First-principles data

Crystal & Symmetry & System & Method & Remark & Result \\
\hline
hydroxylated wurtzite ZnO(10-10), with 3.0 terminal OH, 3.0 bridging OH and 3.0 H2O per nm² & - & reaction O-H* + ZrCl4 → O-ZrCl3* + HCl (first ligand exchange), lateral cell area of 1.34 nm² & transition-state theory on rev-vdW-DF2//r2SCAN+rVV10 & r2SCAN+rVV10 missed its lab check on barriers; other bonds change too; the saddle may be that of another motion & log10 of the rate constant in s⁻¹ from the adsorbed state at 100 °C -2.5; log10 of the rate constant in s⁻¹ from the adsorbed state at 200 °C 0.5; log10 of the rate constant in s⁻¹ from the adsorbed state at 300 °C 2.5; log10 of the rate constant in s⁻¹ from the adsorbed state at 400 °C 3.9 \\
vacancy-compensated Be-doped Pca2₁ HfO$_{2}$, Be on 9.38% of cation sites and vacancies on 4.69% of O sites & - & relaxed lattice parameters and positions (zero stress), one Hf$_{29}$Be$_{3}$O$_{61}$ SQS, no configurational averaging & HSE06 & not checked against measurements; the polar phase is strongly distorted; a more distorted form of the stress-free polar phase is lower & calculated VBM–CBM gap (counting any defect levels) 5.78 eV \\
the gas-phase reaction Si(iBu)F3 → SiHF3 + Me2C=CH2 & - & - & CCSD(T)//PBE0-D3(BJ) & not checked against measurements & molar enthalpy of reaction, Δ_rH_m, at 298 K 118.9 kJ mol⁻¹ \\
Al$_{2}$Cu & I4/mcm, #140 & unsupported (100) film with a thickness of 0.8 nm, made, atomic layers: 8, termination: Al on both faces, as-cut spacing to next Al layer: 1.09 Å, adsorbate: ordered F on top face, coverage: 3.5 atoms/nm² & r2SCAN & not checked against measurements & adsorption energy per F atom relative to ½ F$_{2}$ (negative = bound, no ZPE) -4.57 eV \\